Computed values

Compound, Space group, System, Method, Remark, Separation of the tantalum–nitrogen neighbours most extended by the load at 17.5% applied tensile strain [Å], Separation of the tantalum–nitrogen neighbours most extended by the load at 20% applied tensile strain [Å], Separation of the tantalum–nitrogen neighbours most extended by the load at 22.5% applied tensile strain [Å], Separation of the tantalum–nitrogen neighbours most extended by the load at 25% applied tensile strain [Å], Separation of the tantalum–nitrogen neighbours most extended by the load at 27.5% applied tensile strain [Å], Separation of the tantalum–nitrogen neighbours most extended by the load at 30% applied tensile strain [Å]
TaN, P-6m2, "WC-type structure, under a constant hydrostatic tension of 2 GPa, in tension along [0001], other stresses relaxed, stress and strain counted from the hydrostatic state", DFT-r2SCAN, past the first instability in r2SCAN, 2.382, 2.407, 2.433, 2.459, 2.486, 2.514